Q: What does r2SCAN give for intermetallic HfMoZn4 (F-43m)?
A: The ħω_p is 2.55 eV, the Fermi velocity v_F (rms) is 3.04 ×10⁵ m/s and the resistivity–mean free path product (ρλ) is 24.4 ×10⁻¹⁶ Ω m².

Task: estimate the r2SCAN result for Ti3TaGa2N2 (titanium tantalum gallium nitride) (P3m1).
Answer: density of states at the Fermi energy including spin-orbit interaction 0.46 per eV per atom

Q: What does r2SCAN give for Pd3Ag2Ga8 (P2/m)?
A: The average volume of palladium atoms by Bader partitioning is 18.4 Å3, the average volume of silver atoms by Bader partitioning is 19.9 Å3 and the average volume of gallium atoms by Bader partitioning is 16.1 Å3.

Task: estimate the r2SCAN result for intermetallic MnRu3Al2 (Cmmm).
Answer: real dielectric function ε_1(633 nm) 0.06 and imaginary part of the dielectric function at 633 nm 16

Task: estimate the r2SCAN result for intermetallic Y3Zn2Al9 (Immm).
Answer: spectral extent of optical hyperbolicity 0.00 eV and average interband dielectric loss factor ε″ over the 800–2500 nm band 47

Q: What does r2SCAN+rVV10 give for C11H14ClNO2 (P21)?
A: The distance to the convex hull is 189 meV atom⁻¹, the cohesion energy is 4.70 eV atom⁻¹ and the crystal density is 1.42 g cm⁻³.

Task: estimate the r2SCAN+rVV10 result for C14H18CuN4O14 (P-1).
Answer: μ_0M 0.025 T

Q: What does r2SCAN shifted to the HSE06 gap give for rhombohedral neodymium oxyfluoride?
A: The real part of the refractive index at 589 nm with the electric field perpendicular to c is 1.84 and the n (E ∥ c, λ = 589 nm) is 1.81.
When NdOF (phase not stated) is measured, the refractive index is 1.82 (at 589 nm).